Simulation summary

With r²SCAN, we obtain for Li4TiSe4 (I-42m) a ΔE_hull of 20 meV/atom, an E_coh of 3.71 eV/atom and a ρ_calc of 3.07 g/cm^3.

Calculations on Sc3Zn7Al2 (R-3m) with r²SCAN yield a shear elastic modulus of 56.2 GPa, a Young's modulus (Y) of 140 GPa, a Poisson ratio of 0.25, a ρ_calc of 5.47 g/cm^3, a bulk modulus of 92.3 GPa and a universal elastic anisotropy (AU) of 0.01.

With r²SCAN, we obtain for CaPt5Si2 (Immm) a C11 of 233 GPa, a C12 of 124 GPa, a C13 of 131 GPa, a C22 of 362 GPa, a C23 of 140 GPa and a C33 of 229 GPa.

Calculations on Pd6Ge2As (P-62m) with r²SCAN yield a mean atoms-in-molecules (AIM) basin volume for Pd of 16.0 Å^3, a mean atoms-in-molecules (AIM) basin volume for Ge of 13.5 Å^3 and a mean atoms-in-molecules (AIM) basin volume for As of 13.9 Å^3.

With r²SCAN, we obtain for Ta3AsP6O24 (R3) a number of 5d electrons per tantalum atom in filled states of 2.3, a band center ε_5d − E_VBM of occupied Ta states of -5.88 eV, a number of 4s electrons per arsenic atom in filled states of 1.8, a band center ε_4s − E_VBM of occupied As states of -7.10 eV, a number of 4p electrons per arsenic atom in filled states of 1.4 and a band center ε_4p − E_VBM of occupied As states of -6.26 eV.

Calculations on WCo5 (P-62m) with r²SCAN yield an interband ε2 averaged over 800–2500 nm of 47.

Calculations on SrV(PO4)2 (C2/m) with r²SCAN+U yield an average spin moment per V atom including induced moments of 1 μB.

Calculations on CaZnMn3Si5O15 (P-1) with r²SCAN+U shifted to the HSE06 gap yield a long-wavelength limit of the optical refractive index n∞ of 1.70, an electronic dielectric constant of 2.88, a n(589 nm) of 1.71, a long-wavelength refractive-index anisotropy of 0.010, a birefringence at a wavelength of 589 nm of 0.010 and an Abbe number (νd) of 59.

With r²SCAN+rVV10, we obtain for C8H12BClN4Se2Zn (P-1) a cell volume per atom of 11.0 Å^3/atom.

With r²SCAN+rVV10, we obtain for PtTi3S8 (R-3m) a mean net atomic charge of Pt from Bader analysis of 0.50 e, a mean net atomic charge of Ti from Bader analysis of 1.87 e and a mean net atomic charge of S from Bader analysis of -0.76 e.

Calculations on Sr2PtSi3 (Fmmm) with r²SCAN yield a bare conduction-electron plasma energy Ep of 3.11 eV, a smallest principal Drude plasma energy ħω_p of 1.75 eV, an energy of the lowest-lying plasmon of 13.34 eV, an opaque-surface solar absorptance α_sol of 57 %, a luminous transmittance T_lum for a 10 nm thin film of 45 % and a spectral width of the indefinite-permittivity range of 0.13 eV.

With r²SCAN, we obtain for CaInGaSn (Pmmm) an interband imaginary permittivity ε″ at 3 eV of 7.3 and an interband imaginary permittivity ε″ at 5 eV of 4.6.